* amorphous SiO2 with a surface OH density of 4.1 nm⁻², reaction O-H* + SiMe2Cl2 → O-SiMe2Cl* + HCl (first ligand exchange), A_cell = 1.45 nm²: r2SCAN+rVV10 (remark: this method missed its lab check on barriers; one patch of a glass that a learned potential made) energy barrier relative to the adsorbed reactants 1.28 eV, barrier height measured from the separated reactants 0.48 eV, activation barrier for the reverse reaction, starting from the adsorbed products 1.16 eV, overall barrier Eb (biggest climb from any state to a downstream state, up to and including desorption) 1.28 eV
* Si(100)-(2×1), with one H on each dimer atom, reaction Si-H* + Si(NMe2)4 → Si-Si(NMe2)3* + HNMe2 (ligand exchange on a hydrogen-ended surface), 1.18 nm² cell: rev-vdW-DF2//r2SCAN+rVV10 (remark: not checked against measurements; a higher saddle may lie on the way; the saddle covers only part of the step) energy barrier relative to the adsorbed reactants 1.69 eV, barrier height measured from the separated reactants 1.07 eV, activation barrier for the reverse reaction, starting from the adsorbed products 1.48 eV, overall barrier Eb (biggest climb from any state to a downstream state, up to and including desorption) 1.69 eV
* H-terminated Ge(001)-(2×1) except at the reaction site, reaction SiCl3* + H* → SiCl2* + HCl(g) (elimination from an adsorbed fragment; the group's Cl leaves with the other site's H, and its Si atom bonds to that site) at neighbouring atoms of two dimers in one row (Ge-SiCl3 and Ge-H), in-plane supercell area 2.56 nm²: RPBE//r2SCAN+rVV10 (remark: not checked against measurements) ΔE‡ 2.41 eV, Ea,rev (from adsorbed products) 1.02 eV